Q: What does RPBE give for FeW (P4/mmm) (3/3 superlattice) (remark: doubtful: it includes the strain energy of another functional's geometry)?
A: The formation enthalpy is 0.12 eV atom⁻¹.

Q: What does GGA-PBE give for Li4GaBSb2 (R-3m) (1/1 superlattice)?
A: The theoretical E_gap is 0.00 eV.

Task: estimate the rev-vdW-DF2 result for a 2D slab of FeI2.
Answer: formation enthalpy -0.29 eV atom⁻¹

Q: What does GGA-PBE give for TcNi (P4/mmm) (3/3 superlattice)?
A: The ρ is 10.24 g/cc, the average nearest-neighbor distance ⟨d_NN⟩ is 2.549 Å, the lattice constant a is 2.663 Å, the c lattice constant is 10.74 Å, the mean bond length at the Tc site for 12-fold coordination is 2.675 Å and the mean bond length at the Ni site for 12-fold coordination is 2.567 Å.

Task: estimate the LAK result for a sheet of GeBi2SeTe3 (two layers, turned 180°, Te over Se) (remark: doubtful).
Answer: E_vac − E_CBM 4.03 eV

Q: What does MACE-MPA-0+D3(BJ) (machine-learned potential) give for Mg2Zn2S3Se (Cm) (2/2 superlattice)?
A: The cell volume per atom is 21.7 A^3/atom.

Q: What does HSE06@PBE give for BaSrHfZrO6 (P4mm) (1/1 superlattice)?
A: The theoretical E_gap is 5.19 eV.

Task: estimate the rev-vdW-DF2 result for a 2D slab of GeBi2Te4 (remark: doubtful).
Answer: E_vac − E_CBM 4.43 eV

Task: estimate the rev-vdW-DF2 result for a 2D slab of TaS2 (two monolayers in the same orientation, sulfur above sulfur).
Answer: workfunction 5.29 eV

Task: estimate the HSE result for a 2D slab of ZrSSe (bilayer, 0° twist, Se atop Zr).
Answer: theoretical minimum vertical band gap 1.913 eV

Q: What does r²SCAN give for a 2D slab of Bi2SeTe2 (remark: doubtful: it includes the strain energy of another functional's geometry)?
A: The formation enthalpy is -0.28 eV atom⁻¹.

Task: estimate the rVV10 result for a 2D slab of InGaS2 (bilayer, 180° twist, S above a hollow site) (remark: doubtful).
Answer: E_vac − E_VBM 6.43 eV

Task: estimate the rev-vdW-DF2 result for a 2D slab of C (bilayer, 0° twist, C at the hollow site).
Answer: lattice constant a 2.465 Å, average nearest-neighbor distance ⟨d_NN⟩ 1.423 Å, distance between the outermost atomic planes 3.353 Å and spacing d between monolayer centers in the bilayer 3.353 Å

Q: What does r²SCAN give for AgCu2Sn (Pmm2)?
A: The density of states within about 0.4 eV of the Fermi energy is 0.255 states/eV per atom.

Task: estimate the PBE+D3(BJ) result for a 2D slab of YInCl2.
Answer: density of states within about 0.2 eV of the Fermi energy 0.961 states/eV per atom

Q: What does GGA-PBEsol give for ScInB2O6 (R32) (2/2 superlattice)?
A: The ρ is 4.498 g/cc, the average nearest-neighbor distance ⟨d_NN⟩ is 1.534 Å, the lattice constant a is 4.812 Å, the c lattice constant is 30.65 Å, the mean bond length at the Sc site for 6-fold coordination is 2.121 Å and the mean bond length at the In site for 6-fold coordination is 2.172 Å.

Task: estimate the MACE-MPA-0 (machine-learned potential) result for Ru2IrCo (I4/mmm).
Answer: cell volume per atom 13.3 A^3/atom

Task: estimate the GGA-PBEsol result for Zr2MoWN4 (P-6m2) (1/1 superlattice) (remark: doubtful: it includes the strain energy of another functional's geometry).
Answer: formation enthalpy -1.19 eV atom⁻¹

Task: estimate the Stillinger-Weber (force field) result for Zn4TeSeS2 (P-4m2) (2/2 superlattice).
Answer: cell volume per atom 23.0 A^3/atom

Q: What does SCAN give for Li2VSe2 (Fmm2)?
A: The net magnetization is 0.60 μB/atom.

Task: estimate the SCAN result for HfGeSi4C6 (P3m1) (1/1 superlattice).
Answer: formation enthalpy -0.12 eV atom⁻¹

Q: What does DFT-LDA give for PtPdGe2 (Pmn21)?
A: The density of states within about 0.4 eV of the Fermi energy is 0.271 states/eV per atom.

Q: What does rev-vdW-DF2 give for Mo4SeTe7 (Pm)?
A: The lattice constant a is 6.067 Å, the length of lattice vector b is 3.505 Å, the c lattice constant is 13.98 Å, the ρ is 7.574 g/cc, the average nearest-neighbor distance ⟨d_NN⟩ is 2.684 Å and the lattice angle β of the conventional cell is 90.04 °.

Q: What does GGA-PBEsol give for InGaPAs (Pm) (1/1 superlattice) (remark: doubtful: the gap is so narrow that the bands may be crossed or inverted)?
A: The theoretical E_gap is 0.03 eV.